First-principles data

RbSnInBr4Cl2 in C2; vdW-DF-cx; volume 36.1 Å^3/atom
CoC2N2S2 in C2/m; r2SCAN+rVV10; formation energy per atom 0.08 eV per atom; vs experiment: formation enthalpy 24.2 kcal/mol (298 K, thiocyanate)
orthorhombic CdZnSeTe in Pmm2, under biaxial strain of +3% in the (001) plane, other dimensions fixed; PBEsol; elastic strain energy 15.00 meV per atom; avg. in-plane stress (+ = tension) 2.894 GPa
tetragonal CdNiOS in P4/nmm; PBEsol; density of states within about 0.2 eV of the Fermi energy 0.497 states/eV per atom; Hill-averaged shear modulus G_H 22.78 GPa; Hill-averaged Young's modulus 62.99 GPa; C11 233.3 GPa; C12 111.5 GPa; C13 56.20 GPa
hexagonal ScGaCO in P63mc, at the lattice parameters of ScAlCO; DD-PBE0; calculated electronic band gap 2.04 eV
half-Heusler LiAlSn in F-43m; PET-OMAD-S (machine-learned potential); K_0 44 GPa
hexagonal SrGaSi in P-6m2; r2SCAN; density of states within about 0.2 eV of the Fermi energy 0.334 states/eV per atom; mean Fermi speed 6.530 10⁵ m/s; Drude plasma energy ħω_p averaged over directions 4.108 eV; Drude plasma frequency for light polarized in the basal plane 4.549 eV; c-axis Drude plasma frequency 3.040 eV; product of resistivity and electron mean free path, averaged over directions 20.35 10⁻¹⁶ Ω m²
orthorhombic In3Ga3As2P4 in Pmm2; PET-OMAD-S (machine-learned potential) (remark: without LO-TO splitting); ω_max(Γ) 345 cm^-1